{"compound": "3C-SiC", "space_group": "F-43m", "system": "Cl on C's site, charge +1, no free-carrier scattering, 1e20 defects/cm³", "method": "r2SCAN + T-matrix and Boltzmann transport", "remark": "this method missed its lab check on dopants that give free carriers", "avg. phonon-defect scattering rate (ΔM only, f = 2 THz) [ns⁻¹]": 0.048, "avg. phonon-defect scattering rate (ΔM only, f = 3 THz) [ns⁻¹]": 0.27, "avg. phonon-defect scattering rate (ΔM only, f = 4 THz) [ns⁻¹]": 1.0, "avg. phonon-defect scattering rate (ΔM only, f = 6 THz) [ns⁻¹]": 8.7, "avg. phonon-defect scattering rate (ΔM only, f = 8 THz) [ns⁻¹]": 44, "avg. phonon-defect scattering rate (ΔM only, f = 12 THz) [ns⁻¹]": 22}
{"compound": "alpha-Ga2O3", "space_group": "R-3c", "system": "Hf on Ga's site, charge +1, no free-carrier scattering, 1e20 defects/cm³", "method": "r2SCAN + T-matrix and Boltzmann transport", "remark": "this method missed its lab check on dopants that give free carriers", "avg. phonon-defect scattering rate (ΔM only, f = 1.5 THz) [ns⁻¹]": 0.83, "avg. phonon-defect scattering rate (ΔM only, f = 2 THz) [ns⁻¹]": 3.9, "avg. phonon-defect scattering rate (ΔM only, f = 3 THz) [ns⁻¹]": 85, "avg. phonon-defect scattering rate (ΔM only, f = 4 THz) [ns⁻¹]": 64, "avg. phonon-defect scattering rate (ΔM only, f = 6 THz) [ns⁻¹]": 42, "avg. phonon-defect scattering rate (ΔM only, f = 8 THz) [ns⁻¹]": 40}